Sr2Ge3Al5 [P-4m2] / r²SCAN+rVV10 / formation enthalpy: -0.3 eV/atom
Sr2TaNbF14 [Pm], -0.75% biaxial strain in the (001) plane / r²SCANh / theoretical direct band gap: 6.554 eV
K4AuBr2Cl [P2/m] / revTPSS / formation enthalpy: -1.4 eV/atom
Ge2BiNbO6 [R3] / N12-SX / theoretical direct band gap: 3.203 eV
L12 HfPt3 [Pm-3m], (001) plane strained biaxially by -1.5% / r2SCAN meta-GGA / density of states within about 0.2 eV of the Fermi energy: 0.058 states/eV per atom / energy relative to the unstrained structure: 9.336 meV/atom / average in-plane stress (σxx + σyy)/2 (tensile > 0): -6.363 GPa
Cs2Hg3Pb2S8 [P-1] / HSE06 hybrid DFT / mean atomic volume: 32 Å^3/atom
Y4Sb3As [Pm-3m] / r2SCAN meta-GGA / GH: 43.43 GPa / E_Hill: 107.2 GPa / highest phonon frequency at q = 0 for the cell used in the calculation: 183.5 cm⁻¹ / mixing energy relative to YSb and YAs in the Fm-3m structure: 42.95 meV/atom / polycrystalline Poisson's ratio ν (Hill average): 0.234 / polycrystalline P-wave velocity: 4.657 km/s
PbAlBHfSe6 [R3] / r2SCAN meta-GGA / formation enthalpy: -0.7 eV/atom